Simulation summary

| crystal | space group | system | functional | result |
|---|---|---|---|---|
| TaTi2SnS8 | C2/m, monoclinic | - | r2SCAN+D3(BJ) | lattice constant a 23.80 Å; lattice constant b 3.464 Å; lattice constant c 6.177 Å |
| Mg3Pt12Ge | P4/mmm | Cd substituting for Mg (site 1 of 2), 1 in 6 | r2SCAN meta-GGA | lattice constant a 3.938 Å; lattice constant c 15.75 Å; mean distance from the doped site to its 12 nearest neighbours 2.808 Å; change in volume per atom 0.785 % |
| YRh3P | I4mm | Pt substituting for Rh (12-fold site), 1 in 15 | r2SCAN meta-GGA | lattice constant a 3.971 Å; lattice constant c 10.40 Å; mean distance from the doped site to its 2 nearest neighbours 2.374 Å; change in volume per atom 0.445 % |
| NbPtB | Cmcm, orthorhombic | - | r2SCAN meta-GGA | lattice constant a 3.455 Å; lattice constant b 13.99 Å; lattice constant c 3.146 Å |
| In2AlAs2Sb | Cm, monoclinic | - | r2SCAN meta-GGA | lattice constant a 22.38 Å; lattice constant b 4.335 Å; lattice constant c 7.504 Å; β of the conventional cell 109.5 ° |
| Hf3Zr2C3N2 | Cm, monoclinic | H at the C position (HC) (site 1 of 3), 1 out of 9 | r2SCAN meta-GGA | lattice constant a 5.655 Å; lattice constant b 3.264 Å; lattice constant c 13.49 Å; mean distance from the doped site to its 6 nearest neighbours 2.404 Å; change in volume per atom -0.248 % |
| Al3P2Sb | I-4m2, tetragonal | - | r2SCAN meta-GGA | lattice constant a 4.035 Å; lattice constant c 17.12 Å |
| MgNi2In | P4/mmm | - | r2SCAN meta-GGA | lattice constant a 4.253 Å; lattice constant c 3.176 Å |